DFT results

Within r²SCAN, Y3NiSe2 [Immm] is found to have a partial DOS of Y 4d states at EF per eV and Y atom of 0.66, a partial DOS of Ni 3d states at EF per eV and Ni atom of 0.19 and a partial DOS of Se 4p states at EF per eV and Se atom of 0.060. Within r²SCAN, Zr3Fe8Ir [R3m] is found to have a partial DOS of Zr 4d states at EF per eV and Zr atom of 0.65, a partial DOS of Fe 3d states at EF per eV and Fe atom of 0.59 and a partial DOS of Ir 5d states at EF per eV and Ir atom of 0.69. Within r²SCAN, HfNb3Fe8 [P3m1] is found to have a partial DOS of Hf 5d states at EF per eV and Hf atom of 0.49, a partial DOS of Nb 4d states at EF per eV and Nb atom of 1.38 and a partial DOS of Fe 3d states at EF per eV and Fe atom of 0.50. Zr4NiAg [P4/mcc] was studied in r²SCAN, where its partial DOS of Zr 4d states at EF per eV and Zr atom equals 1.20, its partial DOS of Ni 3d states at EF per eV and Ni atom equals 0.39 and its partial DOS of Ag 4d states at EF per eV and Ag atom equals 0.069.